CCSD(T)//ωB97X-D3(BJ) gives the gas-phase dissociative ionization e⁻ + NbCl4(NHMe) → NbCl3(NHMe)⁺ + Cl + 2 e⁻ (remark: not checked against measurements; some of this molecule's thresholds have a large triples correction) a thermochemical threshold at 0 K of 10.24 eV. r²SCAN-D4//ωB97X-D3(BJ) gives the gas-phase dissociative electron attachment e⁻ + Hf(NMe2)3(OAc) → Hf(NMe2)3⁻ + OAc (remark: not checked against measurements) a thermochemical threshold at 0 K of 5.40 eV. PBE0-D3(BJ)//ωB97X-D3(BJ) predicts that the gas-phase ion-pair formation e⁻ + InH2(NMe2) → InH2⁻ + NMe2⁺ (rearranged) + e⁻ (remark: not checked against measurements) has a thermochemical threshold at 0 K of 7.13 eV. ωB97M-V//ωB97X-D3(BJ) gives the gas-phase dissociative electron attachment e⁻ + Co(MeCp)(C4H6) → Co(C4H6)⁻ + MeCp (ligand: butadiene) (remark: not checked against measurements; the double hybrid and the other functionals disagree; a ground state's spin is unsure; spin-contaminated) a thermochemical threshold at 0 K of 3.27 eV. B2GP-PLYP-D3(BJ)//ωB97X-D3(BJ) gives the gas-phase dissociative ionization e⁻ + LaEt2(NH2) → LaEt2 + NH2⁺ + 2 e⁻ (remark: not checked against measurements) a thermochemical threshold at 0 K of 15.14 eV. B2GP-PLYP-D3(BJ)//ωB97X-D3(BJ) predicts that the gas-phase ion-pair formation e⁻ + RuH(hfac)(CO)2 → Ru(hfac)(CO)2⁺ + H⁻ + e⁻ (hfac: hexafluoroacetylacetonato) (remark: not checked against measurements) has a thermochemical threshold at 0 K of 10.98 eV. PBE0-D3(BJ)//ωB97X-D3(BJ) gives the gas-phase dissociative ionization TiCl4(thf) + e⁻ → TiCl4⁺ + C4H8O + 2 e⁻ (thf: tetrahydrofuran) (remark: not checked against measurements) a thermochemical threshold at 0 K of 11.71 eV. CCSD(T)//ωB97X-D3(BJ) gives the gas-phase dissociative electron attachment e⁻ + SnMe3(OSiH3) → SnMe2(OSiH3)⁻ + CH3 (remark: not checked against measurements) a thermochemical threshold at 0 K of 0.73 eV. r²SCAN-D4//ωB97X-D3(BJ) predicts that Co(CO)4⁻ formation through loss of neutral CF3 in DEA to gaseous Co(CF3)(CO)4 (remark: not checked against measurements; the double hybrid and the other functionals disagree) has a thermochemical threshold at 0 K of -0.95 eV. ωB97M-V//ωB97X-D3(BJ) predicts that the gas-phase dissociative ionization e⁻ + Zn(NMe2) → Zn + NMe2⁺ (rearranged) + 2 e⁻ (remark: not checked against measurements) has a thermochemical threshold at 0 K of 6.08 eV. CCSD(T)//ωB97X-D3(BJ) predicts that TiF4⁻ formation through loss of neutral NH3 in DEA to gaseous TiF4(NH3) (remark: not checked against measurements) has a thermochemical threshold at 0 K of -0.84 eV. ωB97M-V//ωB97X-D3(BJ) gives electron attachment to an isolated Mn(CF3)(CO)5 molecule with dissociation into neutral Mn(CO)5 and the CF3⁻ anion (remark: not checked against measurements) a thermochemical threshold at 0 K of 0.85 eV. B2GP-PLYP-D3(BJ)//ωB97X-D3(BJ) predicts that the gas-phase dissociative ionization e⁻ + Sn(dmae)2 → Sn(dmae) + dmae⁺ (rearranged) + 2 e⁻ (dmae: 2-dimethylaminoethoxo) (remark: not checked against measurements) has a thermochemical threshold at 0 K of 8.74 eV. B2GP-PLYP-D3(BJ)//ωB97X-D3(BJ) predicts that the polar dissociation of an isolated Fe(OAc)3 molecule to Fe(OAc)2⁺ and OAc⁻ by electron impact (remark: not checked against measurements) has a thermochemical threshold at 0 K of 7.91 eV. CCSD(T)//ωB97X-D3(BJ) gives the gas-phase dissociative ionization e⁻ + Si(NMe2)(OH) → Si(OH) + NMe2⁺ (rearranged) + 2 e⁻ (remark: not checked against measurements) a thermochemical threshold at 0 K of 9.79 eV. CCSD(T)//ωB97X-D3(BJ) predicts that the gas-phase dissociative ionization e⁻ + GeEtCl3 → GeCl3⁺ + C2H5 + 2 e⁻ (remark: not checked against measurements) has a thermochemical threshold at 0 K of 11.79 eV.